{"compound": "LaBi₃", "system": "(111)-oriented slab, about 9 Å thick", "method": "r²SCAN+rVV10", "remark": "doubtful", "density of states within about 0.2 eV of the Fermi level [states/eV per atom]": 0.498}
{"compound": "monoclinic CdHg₂Se₃", "space_group": "C2", "system": "neutral Se vacancy (3-fold site), 24-atom cell", "method": "DFT (PBEsol)", "mean outward shift of the defect site's first shell of neighbours [Å]": -0.137, "largest shift of a host atom [Å]": 0.926}
{"compound": "monoclinic TaTe₂", "space_group": "C2/m", "method": "rev-vdW-DF2", "density of states within about 0.2 eV of the Fermi level [states/eV per atom]": 0.379}
{"compound": "YSc5N6", "space_group": "P-3m1", "method": "LAK", "density of states within about 0.4 eV of the Fermi level [states/eV per atom]": 0.008}
{"compound": "GeSi2N4", "space_group": "P21/m", "system": "neutral Si vacancy (site 1 of 2), 28-atom cell, from the pure elements", "method": "PBE+D3", "remark": "doubtful: it includes the strain energy of another functional's geometry", "formation energy [eV]": 11.36}
{"compound": "2H-AlN", "system": "Cd replacing Al, 1 in 18", "method": "DFT (PBE)", "net spin moment of the cell [μB]": 1, "largest spin moment on one atom [μB]": 0.193}
{"compound": "trigonal PtSTe", "space_group": "P3̄m1", "system": "neutral Pt vacancy (next to 6 Te), 24-atom cell", "method": "DFT-LDA", "density of states within about 0.4 eV of the Fermi level [states/eV per atom]": 0.306}
{"compound": "orthorhombic In₂GaAlSb₃As", "space_group": "Pmm2", "method": "DFT (PBEsol)", "highest zone-centre vibration of the computed cell [cm⁻¹]": 302.6, "energy of mixing from In2GaAlSb4 and In2GaAlAs4 in the Pmm2 structure [meV/atom]": 23.00}